Compound; Symmetry; System; Method; Remark; A_iso(⁶⁹Ga) [MHz]; Anisotropic part (A∥ − a_iso)/2 of the ⁶⁹Ga hyperfine interaction [MHz]
wurtzite gallium nitride; P63mc, No. 186; Ti_i, charge +1, spin 3/2, about C3v symmetry, nucleus: Ga with 4 N at 1.94 to 1.95 Å, 5.63 Å from the atom with the most spin, mean of 3 alike; HSE; "the ground state is unsure; the isotropic part lacks core polarization"; 2.89; 0.14